| compound | space group | case | functional | formation energy at the VBM for charge state +1 [eV] | formation energy at the VBM for charge state 0 [eV] | formation energy at the VBM for charge state -1 [eV] |
|---|---|---|---|---|---|---|
| H-LaBO3 | P21/m | Cl on O's site, site 2e at 0.83 0.25 0.88, in the growth that favours it most | r2SCAN with HSE06 band edges | -1.12 | 3.27 | 7.84 |